| compound | space group | system | functional | remark | result |
|---|---|---|---|---|---|
| Sc2RuPd | P4/mmm | on the lattice of Sc2RuNi | DFT (r2SCAN) | - | mean distance to the nearest neighbour 2.729 Å; mean distance from the Pd site to its 8 nearest neighbours 2.785 Å |
| Sb2ScAlO6 | R3m | shear strain of +2.25% between the [1-100] and [0001] directions | DFT (r2SCAN) | - | mean distance to the nearest neighbour 1.954 Å; shortest distance from Sc to its first shell of neighbours 1.994 Å; longest distance from Sc to its first shell of neighbours 2.299 Å |
| FeSi-type RuGe | - | (111) in-plane biaxial strain of +2.25%, no out-of-plane cell relaxation | DFT (r2SCAN) | - | mean distance to the nearest neighbour 2.465 Å; shortest distance from Ru to its first shell of neighbours 2.443 Å; longest distance from Ru to its first shell of neighbours 3.039 Å |
| SrCd2O3 | Immm | constrained to the SrZn2O3 lattice | DFT (r2SCAN) | - | mean distance to the nearest neighbour 2.136 Å; mean distance from the Cd site to its 5 nearest neighbours 2.138 Å |
| NbCuZn | P-6m2 | constrained to the NbIrZn lattice | DFT (r2SCAN) | - | mean distance to the nearest neighbour 2.602 Å; mean distance from the Cu site to its 11 nearest neighbours 2.756 Å |
| CaTiZnGa | F-43m | on the lattice of CaScZnGa | DFT (r2SCAN) | - | mean distance to the nearest neighbour 3.013 Å; mean distance from the Ti site to its 8 nearest neighbours 3.013 Å |
| MgLuAu2Zn2 | P-3m1 | constrained to the MgLaAu2Zn2 lattice | DFT (r2SCAN) | - | mean distance to the nearest neighbour 2.760 Å; mean distance from the Lu site to its 14 nearest neighbours 3.239 Å |
| ZnAgIn | P4/nmm | on the lattice of AuAgIn | DFT (r2SCAN) | - | mean distance to the nearest neighbour 2.845 Å; mean distance from the Zn site to its 10 nearest neighbours 2.920 Å |
| alumina | R3m | (10-10) in-plane biaxial strain of +2.4%, no out-of-plane cell relaxation | hybrid DFT (HSE06) | - | mean distance to the nearest neighbour 1.879 Å; shortest distance from O to its first shell of neighbours 1.752 Å; longest distance from O to its first shell of neighbours 2.028 Å |
| Sc2SbBi | P6_3/mmc | (0001) in-plane biaxial strain of +1.5%, no out-of-plane cell relaxation | DFT (r2SCAN) | - | mean distance to the nearest neighbour 2.991 Å; shortest distance from Sb to its first shell of neighbours 2.969 Å; longest distance from Sb to its first shell of neighbours 2.969 Å |
| AuBiOSe | P4/nmm | on the lattice of AgBiOSe | r2SCAN+D3(BJ) | - | mean distance to the nearest neighbour 2.571 Å; mean distance from the Au site to its 8 nearest neighbours 2.806 Å |
| KMgSb | P4/nmm | constrained to the KCdSb lattice | DFT-PBEsol | - | mean distance to the nearest neighbour 3.138 Å; mean distance from the Mg site to its 4 nearest neighbours 2.912 Å |
| Be2Zn3S4Se | I-4m2 | +2.4% shear strain between [100] and [001] | DFT (r2SCAN) | - | mean distance to the nearest neighbour 2.240 Å; shortest distance from Be to its first shell of neighbours 2.148 Å; longest distance from Be to its first shell of neighbours 2.260 Å |
| Lu2PdAg | P4/mmm | ε = +1.5% along [110], all other strain components zero | DFT (r2SCAN) | - | mean distance to the nearest neighbour 2.991 Å; shortest distance from Pd to its first shell of neighbours 2.969 Å; longest distance from Pd to its first shell of neighbours 3.000 Å |
| HfZrS3Te | P3m1 | (0001) in-plane biaxial strain of +1.5%, no out-of-plane cell relaxation | r2SCAN+D3(BJ) | - | mean distance to the nearest neighbour 2.621 Å; shortest distance from S to its first shell of neighbours 2.535 Å; longest distance from S to its first shell of neighbours 2.591 Å |
| ZnSi | Pnma | constrained to the MgSi lattice | DFT (r2SCAN) | - | mean distance to the nearest neighbour 2.463 Å; mean distance from the Zn site to its 6 nearest neighbours 2.851 Å |
| FrCdCl3 | Pm-3m | shear strain of +2.25% between the [110] and [001] directions | DFT (r2SCAN) | - | mean distance to the nearest neighbour 2.855 Å; shortest distance from Cd to its first shell of neighbours 2.642 Å; longest distance from Cd to its first shell of neighbours 2.643 Å |
| Ca6SeSTe4 | C2/m | constrained to the Sr6SeSTe4 lattice | DFT (r2SCAN) | - | mean distance to the nearest neighbour 3.219 Å; mean distance from the Ca site to its 6 nearest neighbours 3.263 Å |
| RbRhS2 | R-3m | constrained to the KRhS2 lattice | DFT (r2SCAN) | - | mean distance to the nearest neighbour 2.580 Å; mean distance from the Rb site to its 6 nearest neighbours 3.122 Å |
| zinc-blende SiGe | F-43m | +3.6% biaxial strain in the (111) plane, other dimensions held | DFT (r2SCAN) | - | mean distance to the nearest neighbour 2.425 Å; shortest distance from Ge to its first shell of neighbours 2.425 Å; longest distance from Ge to its first shell of neighbours 2.470 Å |
| AgCu2I4 | P-42m | (001) in-plane biaxial strain of +2.4%, no out-of-plane cell relaxation | DFT (r2SCAN) | - | mean distance to the nearest neighbour 2.647 Å; shortest distance from Ag to its first shell of neighbours 2.824 Å; longest distance from Ag to its first shell of neighbours 2.824 Å |
| Sc2SiGeSe6 | R3 | (0001) in-plane biaxial strain of -4.5%, no out-of-plane cell relaxation | r2SCAN+D3(BJ) | - | mean distance to the nearest neighbour 2.365 Å; shortest distance from Sc to its first shell of neighbours 2.676 Å; longest distance from Sc to its first shell of neighbours 2.710 Å |
| Al3B2NAs4 | R3m | constrained to the Ga3B2NAs4 lattice | DFT (r2SCAN) | - | mean distance to the nearest neighbour 2.089 Å; mean distance from the Al site to its first shell of neighbours 2.217 Å |
| TiPt2O6 | P-31m | constrained to the HfPt2O6 lattice | DFT (r2SCAN) | - | mean distance to the nearest neighbour 2.042 Å; mean distance from the Ti site to its 6 nearest neighbours 2.050 Å |
| B1 magnesium selenide | - | ε = +3.6% along [001], all other strain components zero | DFT (r2SCAN) | - | mean distance to the nearest neighbour 2.736 Å; shortest distance from Se to its first shell of neighbours 2.736 Å; longest distance from Se to its first shell of neighbours 2.835 Å |
| NaLiZnSnSe4 | Pc | constrained to the NaLiZnGeSe4 lattice | DFT (r2SCAN) | - | mean distance to the nearest neighbour 2.481 Å; mean distance from the Sn site to its 4 nearest neighbours 2.526 Å |
| MoCd4 | Im-3m | on the lattice of MoIn4 | DFT (r2SCAN) | - | mean distance to the nearest neighbour 2.753 Å; mean distance from the Cd site to its 2 nearest neighbours 2.753 Å |
| ZrSi7 | Fm-3m | on the lattice of ZrAl7 | DFT (r2SCAN) | - | mean distance to the nearest neighbour 2.877 Å; mean distance from the Si site to its 12 nearest neighbours 2.877 Å |
| Ga7P2As2Sb3 | I-4m2 | constrained to the In7P2As2Sb3 lattice | DFT (r2SCAN) | - | mean distance to the nearest neighbour 2.677 Å; mean distance from the Ga site to its 4 nearest neighbours 2.705 Å |
| Zn7Se4S2Te | Cm | shear strain of +5.4% between the [001] and [010] directions | hybrid DFT (HSE06) | - | mean distance to the nearest neighbour 2.408 Å; shortest distance from Zn to its first shell of neighbours 2.347 Å; longest distance from Zn to its first shell of neighbours 2.636 Å |
| In2AlP2Sb | P3m1 | constrained to the In2AlP2As lattice | DFT (r2SCAN) | - | mean distance to the nearest neighbour 2.447 Å; mean distance from the Sb site to its 4 nearest neighbours 2.605 Å |
| zinc sulfide | P6_222 | - | rev-vdW-DF2 | doubtful | mean distance to the nearest neighbour 2.376 Å |